DFT results

According to DFT-LDA, the (1 0 0) surface of monoclinic Ni$_{2}$Cu$_{3}$ in C2/m (10.8 Å film) has a vacuum work function of 5.18 eV.

According to r2SCAN+D3(BJ), the (0001) surface of Ni3Sn-type LaAl3 in P63/mmc (9.2 Å film) has a vacuum work function of 3.24 eV.

According to DFT (PBEsol), the (1 0 0) surface of orthorhombic TiNbP$_{2}$ in Imm2 (5.0 Å film) has a vacuum work function of 4.32 eV.

At the PW91 level, the (1 0 0) surface of MnP-type nickel monosilicide (12.7 Å film) shows a vacuum work function of 4.84 eV. Experiment gives NiSi (Pnma) a work function of 4.82 eV.

At the DFT-LDA level, the (0001) surface of CrSn2 in P6422 (12.4 Å film) shows a vacuum work function of 4.38 eV.

At the DFT-LDA level, the (1 0 0) surface of orthorhombic Ni$_{2}$AlAs in Pmn2$_{1}$ (10.6 Å film) shows a vacuum work function of 4.82 eV.

At the DFT-LDA level, the (0 0 1) surface of monoclinic WMo in P2$_{1}$/m (10.4 Å film) shows a vacuum work function of 4.37 eV.

At the DFT (PBE) level, the (1 1 1) surface of face-centered cubic iridium (8.9 Å film) shows a vacuum work function of 5.49 eV. Experiment gives it a work function of 5.8 eV (fcc, single crystal, (111) face).

According to DFT (PBEsol), the (1 1 0) surface of orthorhombic TiNbGe$_{4}$ in F222 (8.6 Å film) has a vacuum work function of 4.15 eV.

According to r2SCAN meta-GGA, the (110) surface of MoGeSi in C2/m (12.0 Å film) has a vacuum work function of 5.00 eV.

According to DFT (PBE), the (0 0 1) surface of cubic nickel hydride in Fm$\bar{3}$m (9.3 Å film) has a vacuum work function of 4.81 eV.

According to DFT (PBE), a (10-10) film of TaN (about 8 Å thick, with Nb for the outermost Ta) has a vacuum work function of 3.61 eV.

At the vdW-DF level, the (11-20) surface of AlB2-type HfB2 in P6/mmm (6.3 Å film) shows a vacuum work function of 4.11 eV. Experimentally, HfB2 (P6/mmm) has a work function of 3.5 eV (thermionic emission).

According to DFT (PBEsol), the (1 0 0) surface of tetragonal Ga$_{2}$InAsSb$_{2}$ in I$\bar{4}$m2 (11.0 Å film) has a vacuum work function of 4.46 eV.

At the DFT (PBE) level, the (1 1 0) surface of cubic TiMoRe$_{2}$ in Fm$\bar{3}$m (4.4 Å film) shows a vacuum work function of 4.50 eV.

At the vdW-DF-cx level, the (0 1 0) surface of hexagonal TiTaSi$_{2}$ in P$\bar{6}$m2 (5.8 Å film) shows a vacuum work function of 3.12 eV.